DFT results

At the GGA-PBEsol level, HfO2, o-phase, Pbca, antipolar (clamped to the polar phase's (111) plane at 0% biaxial strain, in its own lowest orientation) (remark: not checked against measurements) shows a calculated bandgap energy of 4.28 eV.
According to r2SCAN+rVV10, the etch step (*N)2(*NH)Si(OCH3) + HF(g) + H2O(g) → (*N)2SiF(OCH3)···*NH2 + H2O(g) (HF adding across the Si-N back bond (to *NH), with H2O as the proton's relay) on β-Si3N4(0001) with 6.0 NH2 and 6.0 NH per nm² (1.50 nm² cell) (remark: not checked against measurements) has a pre-reaction coadsorption energy of the two molecules (negative values indicate binding) of -1.34 eV, a reaction energy from separated reactants to separated products of 0.20 eV, a relative energy of the adsorbed product state (separated reactants = 0) of -0.35 eV and an E_des of the gaseous product of 0.55 eV.
According to r²SCAN, an O atom (bonded to 2 In and 2 Ga at 1.89 to 2.40 Å) in amorphous mixed oxide of indium, gallium and zinc in the atomic proportions 2:3:1 (defect-free, quenched sample 1) (remark: such values missed their lab check; a learned potential made the glass) has a nuclear quadrupole coupling constant C_Q of ¹⁷O of -3.69 MHz and a η (EFG) of 0.83.
According to r²SCAN, a tungsten-on-hafnium substitution in ordered Hf0.5Zr0.5O2 (#7) (net spin 0 μB at charge +2 and 1 μB at charge +1) has a generalised configuration coordinate offset ΔQ between the +2 and +1 charge states of 1.74 amu^½ Å and a largest atom displacement on changing charge state, +2/+1 of 0.12 Å.
According to r2SCAN-D4/SMD//B3LYP-D4, HF attack on a SiH3-GeH3 cluster representing SiGe with Si–Ge bond rupture in aqueous medium (3 further explicit waters, etchant at 1 mol/L, an alternative to the lowest path found, associative path) (remark: this method missed its lab check; rough, as a constrained structure stands in for a saddle; ωB97M-V's barriers for Ge and SiGe are far above those from measured etch rates) has a free energy of activation ΔG_act (25 °C, max. rise from reactants or any prior minimum) of 86.9 kJ/mol.
According to r2SCAN-D4//ωB97X-D3(BJ), gaseous Ga(tBu) (name: (tert-butyl)gallium) (remark: this method's mean absolute error is over its lab check's limit) has a vertical ionization potential of 7.01 eV.
At the r2SCAN+rVV10//rev-vdW-DF2 level, the cyclo[CCCCHCH] surface species on ruthenium (10-15) (remark: the same calculation in rev-vdW-DF2 missed its lab check) shows a formation energy referenced to gas-phase CH4 and H2 of 6.03 eV.
At the transition-state theory on rev-vdW-DF2//r2SCAN+rVV10 (no better than guessing on published processes) level, the initial uptake of Hf(NO3)4 after the inhibitor aniline (100 Pa; a full layer wherever it stays) on bare W(110) versus amorphous Si3N4 with surface densities of 4.3 nm⁻² NH2 and 4.3 nm⁻² NH (precursor at 10 Pa) (remark: this method missed its lab check on sticking probabilities; first steps on ideal surfaces, not a film's selectivity; one patch of a glass that a learned potential made; the limits are for a further step that takes 1 s or no time; the slab has a lower form; this approach missed its lab check on selectivity; uptake on Si3N4 may be too high; uptake on W(110) is rough) shows a lower bound on log10(r_uptake on W(110) / r_uptake on Si3N4) at 150 °C of 0.0 and a maximum log10 ratio of uptake rates, W(110) over Si3N4, at 150 °C (upper bound) of 1.6.